First-principles data

Formula & Case & Theory & Remark & ε$_{⊥}$^S (static, E ⊥ c) & Static dielectric constant along c at fixed strain \\
\hline
wurtzite Al0.75Sc0.25N with Ti on 18.8% of the cation sites and compensating vacancies on 6.25% of the cation sites & stress-free, one quasi-random Al24Sc12Ti9N48 cell & HSE06 & - & 10.97 & 21.18 \\
wurtzite Al$_{0.67}$Sc$_{0.33}$N containing 8.33 at.% boron relative to total cations & (0001) film, biaxial strain ε = +1%, one quasi-random cation arrangement in an Al$_{28}$Sc$_{16}$B$_{4}$N$_{48}$ cell & r2SCAN+rVV10 & not checked against measurements & 10.23 & 17.29 \\
Be,O-codoped wurtzite GaN with 4.17% of the cation sites occupied by Be and 4.17% of the anion sites by O & cell and ions relaxed to zero stress, single Ga$_{46}$Be$_{2}$N$_{46}$O$_{2}$ SQS cell & LDA & not checked against measurements & 10.09 & 10.80 \\
wurtzite GaN containing 41.7 at.% scandium relative to total cations & (0001) film, biaxial strain ε = +1%, one quasi-random cation arrangement in a Ga$_{28}$Sc$_{20}$N$_{48}$ cell & r2SCAN+rVV10 & not checked against measurements & 11.06 & 14.74 \\
Hf,C-codoped wurtzite AlN with 4.17% of the cation sites occupied by Hf and 4.17% of the anion sites by C & cell and ions relaxed to zero stress, single Al$_{46}$Hf$_{2}$C$_{2}$N$_{46}$ SQS cell & LDA & - & 8.51 & 11.72 \\
cation-deficient wurtzite Al$_{0.67}$Sc$_{0.33}$N with 2.08% of cation sites vacant to compensate Si on 6.25% of cation sites & cell and ions relaxed to zero stress, single Al$_{28}$Sc$_{16}$Si$_{3}$N$_{48}$ SQS cell & r²SCAN & - & 9.76 & 13.08 \\
beryllium- and tin-codoped wurtzite GaN, with 16.7% and 16.7% of cation sites occupied, respectively & cell and ions relaxed to zero stress, single Ga$_{32}$Be$_{8}$Sn$_{8}$N$_{48}$ SQS cell & PBEsol & not checked against measurements & 11.39 & 12.74 \\
calcium- and zirconium-codoped wurtzite AlN, with 16.7% and 16.7% of cation sites occupied, respectively & (0001) film, biaxial strain ε = +1%, one quasi-random cation arrangement in an Al$_{32}$Ca$_{8}$Zr$_{8}$N$_{48}$ cell & r²SCAN & not checked against measurements & 10.39 & 14.03 \\
wurtzite ZnO containing 50 at.% magnesium relative to total cations & (0001) film, biaxial strain ε = 0%, one quasi-random cation arrangement in a Zn$_{24}$Mg$_{24}$O$_{48}$ cell & LDA & not checked against measurements & 6.93 & 7.97 \\
wurtzite GaN with Yb on 33.3% of the cation sites & stress-free, one quasi-random Ga32Yb16N48 cell & r2SCAN+rVV10 & not checked against measurements & 10.62 & 13.42 \\
wurtzite AlN containing 16.7 at.% lutetium relative to total cations & (0001) film, biaxial strain ε = -2%, one quasi-random cation arrangement in an Al$_{40}$Lu$_{8}$N$_{48}$ cell & r2SCAN+rVV10 & not checked against measurements & 8.38 & 10.05 \\
wurtzite GaN with Ca on 8.33% of the cation sites and Zr on 8.33% of the cation sites & (0001) film at 0% biaxial strain, one quasi-random Ga40Ca4Zr4N48 cell & PBEsol & not checked against measurements & 11.22 & 13.45 \\
wurtzite Ga0.75Sc0.25N with Lu on 4.17% of the cation sites & stress-free, one quasi-random Ga34Sc12Lu2N48 cell & LDA & not checked against measurements & 10.80 & 13.21 \\
Sc-substituted wurtzite AlN (16.7% of all cation sites) with substitution limited to every second c-plane cation layer & variable-cell relaxation to zero stress, Al$_{40}$Sc$_{8}$N$_{48}$ supercell & r²SCAN & - & 8.72 & 10.51 \\
wurtzite AlN containing 16.7 at.% boron relative to total cations & (0001) film, biaxial strain ε = -1%, one quasi-random cation arrangement in an Al$_{40}$B$_{8}$N$_{48}$ cell & LDA & not checked against measurements & 8.47 & 10.10 \\
wurtzite GaN containing 16.7 at.% scandium relative to total cations & (0001) film, biaxial strain ε = +2%, one quasi-random cation arrangement in a Ga$_{40}$Sc$_{8}$N$_{48}$ cell & PBEsol & not checked against measurements & 11.28 & 13.24 \\